DFT results

With r2SCAN+D3(BJ), we obtain for Se substituting for Te (3-fold site) in hexagonal Sb2Te in P-3m1 (8.33% Se) (remark: doubtful) a density of states within about 0.4 eV of the Fermi energy of 0.151 states/eV per atom.
Calculations on L12 Ru3Nb in Pm-3m with HSE12 yield a density of states within about 0.4 eV of the Fermi energy of 0.800 states/eV per atom.
With PBEsol, we obtain for a Mn-for-Ti substitution (MnTi) (site 1 of 3) in Co3Ti5 in P4/mmm (1-in-20 replacement) a density of states within about 0.4 eV of the Fermi energy of 0.933 states/eV per atom, a spin polarisation of the electronic states near the Fermi level of 3.63 %, a net μ_spin per cell of 8.493 μB and a max. atomic spin moment ms of 3.221 μB.
Calculations on Ga2PdY2 in C2/m with AM05 yield a density of states within about 0.4 eV of the Fermi energy of 0.754 states/eV per atom.
Calculations on a vanadium-for-Fe substitution in L12 Pd3Fe (1-in-8 replacement) with BEEF-vdW yield a density of states within about 0.4 eV of the Fermi energy of 1.079 states/eV per atom, a spin polarisation of the electronic states near the Fermi level of -36.64 % and a max. atomic spin moment ms of 3.344 μB.
Calculations on a Bi-for-Sn substitution (BiSn) (site 1 of 3) in Sn3Sb4 in C2/m (1-in-18 replacement) with HSE06 yield a density of states within about 0.4 eV of the Fermi energy of 0.323 states/eV per atom.
With r2SCAN+SOC, we obtain for a neutral As-site vacancy (VAs) in ordered AlP0.5As0.5 in R-3m (32 atoms per supercell) a density of states within about 0.4 eV of the Fermi energy of 0.196 states/eV per atom.
Calculations on a Pb-for-Al substitution (PbAl) (next to 6 Al, 2 Pt and 6 Rh) in Al6PtRh5 in C2/m (1-in-18 replacement) with PBEsol yield a density of states within about 0.4 eV of the Fermi energy of 0.294 states/eV per atom.
With AM05, we obtain for a Sb-for-Co substitution (SbCo) in Co2MnGe in Fm-3m (1-in-16 replacement) a density of states within about 0.4 eV of the Fermi energy of 0.502 states/eV per atom, a spin polarisation of the electronic states near the Fermi level of 12.28 %, a net μ_spin per cell of 41.8 μB and a max. atomic spin moment ms of 3.142 μB.
With vdW-DF3-opt2, we obtain for TaHfTeSSe2 in C2/m a density of states within about 0.4 eV of the Fermi energy of 0.412 states/eV per atom.
Calculations on Zn substituting for Cu in Cu2NiAsS4 in I-42m (1 in 8) with HSE06 yield a density of states within about 0.4 eV of the Fermi energy of 0.334 states/eV per atom.
Calculations on a Ca-for-Nb substitution (CaNb) in Rh3Nb in Pm-3m (dopant: Ca, 12.5%) with SG4 yield a density of states within about 0.4 eV of the Fermi energy of 0.714 states/eV per atom.
With SCAN, we obtain for A15 Nb3Ga in Pm-3n a density of states within about 0.4 eV of the Fermi energy of 1.163 states/eV per atom.
With PBEsol, we obtain for Ni2Pd9Mn in P4/mmm a density of states within about 0.4 eV of the Fermi energy of 1.354 states/eV per atom, a spin polarisation of the electronic states near the Fermi level of -25.64 % and a max. atomic spin moment ms of 3.894 μB.
With SOGGA, we obtain for CuPd3Ba8 in R-3m a density of states within about 0.4 eV of the Fermi energy of 0.768 states/eV per atom.
Calculations on Sn2GaInSr2Ba in Imm2 with PBEsol yield a density of states within about 0.4 eV of the Fermi energy of 0.384 states/eV per atom and an energy of mixing ΔE_mix (reference states: Ba3InGaSn2 and Sr3InGaSn2, both in space group Imm2) of 11.77 meV atom⁻¹.
Calculations on BiInAu2 in P-6m2 with TM yield a density of states within about 0.4 eV of the Fermi energy of 0.382 states/eV per atom.
Calculations on Al2Ga4Ag2Mg3 in P-3m1 with HSE06 yield a density of states within about 0.4 eV of the Fermi energy of 0.243 states/eV per atom.
With mTASK, we obtain for a neutral As-site vacancy (VAs) (next to 2 As and 1 Pd) in Pd2Ca3As4 in C2/m (36 atoms per supercell) a density of states within about 0.4 eV of the Fermi energy of 0.278 states/eV per atom.
Calculations on a Ta-for-Zr substitution (TaZr) (12-fold site) in Zr5Te4 in I4/m (dopant: Ta, 6.67%) with optB88-vdW yield a density of states within about 0.4 eV of the Fermi energy of 0.615 states/eV per atom.
Calculations on NiPtRh2 in P4/mmm with r²SCAN yield a density of states within about 0.4 eV of the Fermi energy of 1.141 states/eV per atom, a spin polarisation of the electronic states near the Fermi level of -34.06 % and a max. atomic spin moment ms of 1.020 μB.
Calculations on an Al-for-Zn substitution (AlZn) in Zn3Cu2Sc3 in P-62m (1-in-9 replacement) with HSE06 yield a density of states within about 0.4 eV of the Fermi energy of 0.605 states/eV per atom.
With PBEsol, we obtain for a neutral Si vacancy in SrAuSi in P3m1 (54-atom cell) a density of states within about 0.4 eV of the Fermi energy of 0.537 states/eV per atom.
Calculations on Zr2Hf in P-62m with r²SCAN yield a density of states within about 0.4 eV of the Fermi energy of 0.949 states/eV per atom.